O3* → O2* + O* on Ru(0001) precovered with 2.0 CH2CHCHCH2/nm², 1.02 nm² surface supercell by rev-vdW-DF2 (remark: this method missed its lab check on clean surfaces' barriers; no saddle, as the path falls straight to the products; a reactant or product has no intact minimum; further bonds break past the saddle) => highest energy on the proposed pathway, relative to the vapor-phase reactant -3.72 eV
the reaction Si3H8* → SiH3SiH2SiH2* + H* on Si-terminated NbSi2(10-12) precovered with 16.9 Nb per nm², 1.53 nm² cell by rev-vdW-DF2 (remark: this method missed its lab check on clean surfaces' barriers; the surface itself rearranges; the layer rearranges into a lower form than its reference; the layer is metastable; no saddle, as the path falls straight to the products; a reactant or product has no intact minimum; further bonds break past the saddle) => highest energy on the proposed pathway, relative to the vapor-phase reactant -2.44 eV